Computed values

When an N atom (in C5H15N2Sn; bonded to 2 C and Sn) of the adsorbed product of the step O-H* + SnMe(NMe2)3 → O-SnMe(NMe2)2* + HNMe2 on hydroxylated (0001) slab of wurtzite ZnO (bridging OH: 5.6 nm⁻²) (surface concentration Γ = 0.92 nm⁻²) is calculated with PBEsol ΔSCF on r²SCAN+rVV10 geometries (remark: its lab check passed, but had no case like this; the slab has an unscreened polarization field; the slab's own field lowers the top's lines by roughly 0.2 eV against the substrate's; the product may have lower forms), the N 1s BE (vs. E_vac of the adsorbate-free surface, one-point calibration to experiment) is 401.06 eV.
When an ordered monolayer of the phosphonic acid C11H25O3P (R-PO(OH)2 → RPO3H* + ½ H2, R = undecyl) on pristine Ni(111) (coverage 4.81 molecules nm⁻², 1 per surface cell) is calculated with rev-vdW-DF2 (remark: this kind of calculation missed its lab check; such tilts were far too large), the tail-group tilt (from surface normal) is 21 deg.
We ran rev-vdW-DF2//r²SCAN+rVV10 on the reaction Ga* + F* + HCOOH(g) → Ga(HCOO)* + HF(g) at the added Ga atom (originally bonded to 6 F) on GaF3(01-12) with one added GaF3 unit (A = 2.01 nm² per surface cell) (remark: not checked against measurements; a state may be metastable) and found that its reaction energy of the ligand's uptake is -0.59 eV.
When Zr substituting for Cu at the (112)[1-10] symmetric tilt grain boundary in θ-CuAl2 (one solute atom per 0.83 nm²) is calculated with r²SCAN (remark: not checked against measurements), the solute segregation energy to the energetically preferred site from a substitutional site in bulk CuAl2 (negative if bound) is -2.01 eV.
We ran optB86b-vdW on r²SCAN geometries on the Na_i defect in tetragonal TiTaN2 [I4_1/amd] (atomically ordered alloy) (remark: not checked against measurements; it pushes an atom of Ti off its site) and found that its dissolution energy of Na, referenced to bulk Na is 8.69 eV.
When the elementary step CH3CH2I* → CH2CH2I* + H* on CO-covered Ru(0001) with 9.8 preadsorbed CO per nm² (lateral cell area: 1.02 nm²) is calculated with RPBE//rev-vdW-DF2 (remark: an adsorbed state may be short-lived; only an estimate, as no saddle converged; further bonds break past the saddle), the transition-state energy relative to the separately adsorbed products is 0.36 eV.
We ran LAK on r²SCAN geometries on an O atom (bonded to 4 In; 2.88 Å from the defect) at an O vacancy holding two H (charge +2; as one H on metal and a hydroxyl; the missing O was bonded to 2 In and 1 Ga; nearest metals Ga at 1.8 Å, In at 2.0 Å, In at 2.3 Å, In at 3.2 Å and In at 3.5 Å) in amorphous In-Ga-Zn oxide (In:Ga:Zn = 10:1:1) (remark: such values missed their lab check; a learned potential made the glass; the sign means little, as η is near 1) and found that its electric quadrupole coupling constant C_Q of the O-17 nucleus is 2.11 MHz.
We ran harmonic transition-state theory on optB88-vdW//rev-vdW-DF2 on Si3H8* dissociation to SiH3SiH2SiH2* and H* on the Co/Si-terminated CoSi(100) surface at a preadsorbed CO coverage of 3.4 nm⁻² (lateral cell area: 1.17 nm²) (remark: the same calculation in rev-vdW-DF2 missed its lab check on clean surfaces' barriers; an adsorbate has partly split) and found that its log10(k_rev/s⁻¹) at 300 °C, per site at unit coverages is 8.0.
We ran r²SCAN on the V_O–Si_Ge complex in rutile GeO2 [P4_2/mnm] (charge +2, C2v symmetry, atom: the defect's Si, with 5 O as neighbours) and found that its on-site force constant along the stiffest axis (all other atoms fixed) is 36.8 eV/Å², its middle eigenvalue of the on-site force-constant matrix with all other atoms held fixed is 34.6 eV/Å² and its self-force constant along the softest principal axis with the rest of the lattice frozen is 25.1 eV/Å².
When the O_C–Ga_Si complex in 4H-SiC [P6_3mc] (minimum-energy configuration at every charge state) is calculated with HSE (remark: it may have changed its form; not checked against measurements), the change in defect formation energy at -2% biaxial strain in the (001) plane for charge state 0 is 162 meV.
We ran r²SCAN+rVV10 on the reaction Ti-O + CH3OH → Ti-OCH3 + H-O of one molecule with one Ti-O bond in amorphous TiO2 (at the bond with the lowest transition state found) (remark: barely checked against measurements; a learned potential made the glass; probably about 0.2 eV too low, to judge by coupled cluster on molecules; the search is unsure in glasses with a metal; the molecule may have easier ways to react; the attacked bond doesn't fully break) and found that its ΔE‡ relative to the molecule's lowest minimum beside the bond is 0.21 eV.
We ran r²SCAN molecular dynamics on the recoil ejection of GeH from the surface of Si0.5Ge0.5(100) with Si–Ge dimers carrying OH on the Si and H on the Ge, the Si end alternating from side to side along the row (kick along the outward normal to the group GeH as a whole, which has 2 Ge-Ge and 1 Ge-Si bonds to the surface and whose Ge lies 2.09 Å below the highest atom, 1.22 nm² cell at 0 K, one trajectory after a recoil of 8.068 eV, the departing fragment being the kicked atoms with any ligands that hung on them, less any that have broken away) and found that its elevation gain of the departing fragment at 11.8 fs is 0.53 angstrom, its elevation gain of the departing fragment at 23.8 fs is 1.02 angstrom, its elevation gain of the departing fragment at 38.8 fs is 1.52 angstrom, its elevation gain of the departing fragment at 57.61 fs is 2.02 angstrom, its elevation gain of the departing fragment at 81.94 fs is 2.52 angstrom and its elevation gain of the departing fragment at 108.11 fs is 3.01 angstrom.